Simulation summary

At the PBEsol level, LuTi₂AlGa₃ (Fmm2) shows a polycrystalline longitudinal sound velocity of 5.292 km s⁻¹, a transverse acoustic velocity vT in polycrystalline form of 3.115 km s⁻¹ and an elastic Debye temperature θD of 400.2 K.
At the r2SCAN level, MgZn₂Cd₂Te₅ (P1) shows a polycrystalline longitudinal sound velocity of 3.551 km s⁻¹, a transverse acoustic velocity vT in polycrystalline form of 1.823 km s⁻¹ and an elastic Debye temperature θD of 191.2 K.
At the PET-MAD-S 1.6 (machine-learned potential) level, NaLi3TiS4 (P-43m) shows a polycrystalline longitudinal sound velocity of 4.785 km s⁻¹, a transverse acoustic velocity vT in polycrystalline form of 2.628 km s⁻¹ and an elastic Debye temperature θD of 307.2 K.
According to PET-OMAD-S (machine-learned potential), MgHfPt₂ (Fm3̄m) has a polycrystalline longitudinal sound velocity of 3.778 km s⁻¹, a transverse acoustic velocity vT in polycrystalline form of 1.592 km s⁻¹ and an elastic Debye temperature θD of 209.5 K.
At the PBEsol level, BaSr₃Bi₂In₂S₁₀ (Cm) shows a polycrystalline longitudinal sound velocity of 3.928 km s⁻¹, a transverse acoustic velocity vT in polycrystalline form of 2.170 km s⁻¹ and an elastic Debye temperature θD of 246.5 K.
According to PBEsol, Cd₆SeS₃Te₂ (C2) has a polycrystalline longitudinal sound velocity of 3.655 km s⁻¹, a transverse acoustic velocity vT in polycrystalline form of 1.687 km s⁻¹ and an elastic Debye temperature θD of 185.9 K.
At the PET-OMat-S (machine-learned potential) level, MgYAuCu (F-43m) shows a polycrystalline longitudinal sound velocity of 3.369 km s⁻¹, a transverse acoustic velocity vT in polycrystalline form of 1.120 km s⁻¹ and an elastic Debye temperature θD of 140.4 K.
At the r2SCAN level, GaAl₅P₃Sb₃ (Pmm2) shows a polycrystalline longitudinal sound velocity of 5.779 km s⁻¹, a transverse acoustic velocity vT in polycrystalline form of 3.330 km s⁻¹ and an elastic Debye temperature θD of 379.0 K.
According to PBEsol, Ba₂AlBiO₆ (Fm3̄m) has a polycrystalline longitudinal sound velocity of 5.889 km s⁻¹, a transverse acoustic velocity vT in polycrystalline form of 3.470 km s⁻¹ and an elastic Debye temperature θD of 483.1 K.
At the PBEsol level, BaSrCu₄O₄ (I4̄m2) shows a polycrystalline longitudinal sound velocity of 4.361 km s⁻¹, a transverse acoustic velocity vT in polycrystalline form of 2.047 km s⁻¹ and an elastic Debye temperature θD of 276.6 K.
At the PBEsol level, barium triselenide (P4/mbm) shows a polycrystalline longitudinal sound velocity of 3.820 km s⁻¹, a transverse acoustic velocity vT in polycrystalline form of 2.231 km s⁻¹ and an elastic Debye temperature θD of 249.0 K.
At the PBEsol level, Cs₃RbPb₄Br₁₂ (Pm) shows a polycrystalline longitudinal sound velocity of 2.186 km s⁻¹, a transverse acoustic velocity vT in polycrystalline form of 1.175 km s⁻¹ and an elastic Debye temperature θD of 118.1 K.
At the PBEsol level, α-lithia shows a polycrystalline longitudinal sound velocity of 9.294 km s⁻¹, a transverse acoustic velocity vT in polycrystalline form of 5.873 km s⁻¹ and an elastic Debye temperature θD of 961.5 K.
According to SevenNet-0 (machine-learned potential), TaNi5 (F-43m) has a polycrystalline longitudinal sound velocity of 5.253 km s⁻¹, a transverse acoustic velocity vT in polycrystalline form of 2.445 km s⁻¹ and an elastic Debye temperature θD of 359.4 K.
At the PET-MAD-S 1.6 (machine-learned potential) level, LaYPdZn (F4̄3m) shows a polycrystalline longitudinal sound velocity of 3.453 km s⁻¹, a transverse acoustic velocity vT in polycrystalline form of 1.506 km s⁻¹ and an elastic Debye temperature θD of 176.7 K.
At the PET-OMat-S (machine-learned potential) level, Pt₇Pd (Fm3̄m) shows a polycrystalline longitudinal sound velocity of 3.871 km s⁻¹, a transverse acoustic velocity vT in polycrystalline form of 1.461 km s⁻¹ and an elastic Debye temperature θD of 197.7 K.
According to PET-OMat-S (machine-learned potential), Mn₃Co (Pm3̄m) has a polycrystalline longitudinal sound velocity of 5.833 km s⁻¹, a transverse acoustic velocity vT in polycrystalline form of 3.549 km s⁻¹ and an elastic Debye temperature θD of 522.5 K.
According to PET-OMAD-S (machine-learned potential), CaCdAl₄ (F4̄3m) has a polycrystalline longitudinal sound velocity of 4.533 km s⁻¹, a transverse acoustic velocity vT in polycrystalline form of 1.801 km s⁻¹ and an elastic Debye temperature θD of 223.7 K.
According to HSE06, V₂IrRh₅ (I4/mmm) has a polycrystalline longitudinal sound velocity of 6.728 km s⁻¹, a transverse acoustic velocity vT in polycrystalline form of 3.960 km s⁻¹ and an elastic Debye temperature θD of 551.9 K.
At the PBEsol level, Fr₂Li₂Hg₂Te₃Se (C2) shows a polycrystalline longitudinal sound velocity of 2.352 km s⁻¹, a transverse acoustic velocity vT in polycrystalline form of 1.338 km s⁻¹ and an elastic Debye temperature θD of 139.5 K.
According to PET-MAD-S 1.6 (machine-learned potential), Ag₄Si (Im3̄m) has a polycrystalline longitudinal sound velocity of 3.969 km s⁻¹, a transverse acoustic velocity vT in polycrystalline form of 2.137 km s⁻¹ and an elastic Debye temperature θD of 260.9 K.
At the PBEsol level, K3Ag3BiP (R3m) shows a polycrystalline longitudinal sound velocity of 2.732 km s⁻¹, a transverse acoustic velocity vT in polycrystalline form of 1.419 km s⁻¹ and an elastic Debye temperature θD of 155.0 K.
At the PBEsol level, TaTi₃CN (Imm2) shows a polycrystalline longitudinal sound velocity of 6.779 km s⁻¹, a transverse acoustic velocity vT in polycrystalline form of 3.811 km s⁻¹ and an elastic Debye temperature θD of 537.6 K.
At the r2SCAN level, MgZn₂In₂Se₆ (P1) shows a polycrystalline longitudinal sound velocity of 3.656 km s⁻¹, a transverse acoustic velocity vT in polycrystalline form of 1.999 km s⁻¹ and an elastic Debye temperature θD of 222.6 K.
At the PBEsol level, Re₇Os (P6̄m2) shows a polycrystalline longitudinal sound velocity of 5.637 km s⁻¹, a transverse acoustic velocity vT in polycrystalline form of 3.092 km s⁻¹ and an elastic Debye temperature θD of 421.2 K.
At the PBEsol level, Mg₆TlGaN (F4̄3m) shows a polycrystalline longitudinal sound velocity of 4.623 km s⁻¹, a transverse acoustic velocity vT in polycrystalline form of 2.564 km s⁻¹ and an elastic Debye temperature θD of 320.3 K.
At the PBEsol level, Cs₄Au₂SbP (Amm2) shows a polycrystalline longitudinal sound velocity of 1.988 km s⁻¹, a transverse acoustic velocity vT in polycrystalline form of 0.938 km s⁻¹ and an elastic Debye temperature θD of 94.34 K.
At the PBEsol level, Ti₂NbAl₉ (Fmmm) shows a polycrystalline longitudinal sound velocity of 8.114 km s⁻¹, a transverse acoustic velocity vT in polycrystalline form of 5.104 km s⁻¹ and an elastic Debye temperature θD of 669.5 K.
At the PET-OMAD-S (machine-learned potential) level, cubic double perovskite barium zinc tungstate shows a polycrystalline longitudinal sound velocity of 5.238 km s⁻¹, a transverse acoustic velocity vT in polycrystalline form of 2.740 km s⁻¹ and an elastic Debye temperature θD of 385.5 K.
At the PBEsol level, Y₃Ag₂ (Cmmm) shows a polycrystalline longitudinal sound velocity of 3.763 km s⁻¹, a transverse acoustic velocity vT in polycrystalline form of 1.947 km s⁻¹ and an elastic Debye temperature θD of 220.8 K.
According to PET-MAD-S 1.6+D3(BJ) (machine-learned potential), CsBaHgSb (F-43m) has a polycrystalline longitudinal sound velocity of 2.497 km s⁻¹, a transverse acoustic velocity vT in polycrystalline form of 1.345 km s⁻¹ and an elastic Debye temperature θD of 131.3 K.
At the r2SCAN level, Mg4ZnCdSe6 (P1) shows a polycrystalline longitudinal sound velocity of 4.394 km s⁻¹, a transverse acoustic velocity vT in polycrystalline form of 2.163 km s⁻¹ and an elastic Debye temperature θD of 243.8 K.